First-principles data

Calculations on the aqueous reaction Si(OH)3(SiH2CH3) + H2O2 → Si(OH)3(OSiH2CH3) + H2O (undissociated molecules at 1 mol/L in pure water, no explicit solvent) with DLPNO-CCSD(T)/CBS//B3LYP-D4 plus ωB97M-V/SMD solvation (remark: checked against only a few measurements) yield a Gibbs energy of reaction at 25 °C of -569.9 kJ/mol. With r2SCAN-D4/SMD//B3LYP-D4, we obtain for the aqueous reaction H2O + In(OH)2(NHInF2(H2O))(H2O) → In(OH)2(NH2)(H2O) + InF2(OH)(H2O) (undissociated molecules at 1 mol/L in pure water, no explicit solvent) (remark: checked against only a few measurements) a Gibbs energy of reaction at 25 °C of 12.3 kJ/mol.